Calculated properties

Q: What does PBEsol+DMFT give for the point defect Br$_{\mathrm{Te}}$ (site 3 of 3) in TiPt$_{2}$Se$_{3}$Te$_{3}$ [P3m1, no. 156] (1 in 12)?
A: The largest screened d-shell local moment in the paramagnetic phase is 0.485 μ_B and the largest unscreened (instantaneous) d-shell local moment is 1.517 μ_B.

Task: estimate the GGA-PBEsol result for the (001) surface of orthorhombic NiGe [Pnma] (5.7 Å film).
Answer: surface energy 1.62 J m⁻²